Simulation summary

Q: What does DFT-PBEsol give for GeS2 [P3_121, trigonal] (remark: without LO-TO splitting)?
A: The maximum zone-center phonon frequency (no LO-TO splitting) is 394 cm⁻¹.

Task: estimate the DFT-PBEsol result for Mg2Hg4Se5S [Cm, monoclinic] (+1.5% biaxial strain in the (100) plane, other dimensions held) (remark: without LO-TO splitting).
Answer: maximum zone-center phonon frequency (no LO-TO splitting) 315 cm⁻¹

Q: What does rVV10 give for PtAg3 [Pm-3m, cubic] (remark: without LO-TO splitting)?
A: The maximum zone-center phonon frequency (no LO-TO splitting) is 170 cm⁻¹.

Q: What does GFN1-xTB (tight binding) give for Ge4C [C2/m, monoclinic] (remark: without LO-TO splitting)?
A: The maximum zone-center phonon frequency (no LO-TO splitting) is 508 cm⁻¹.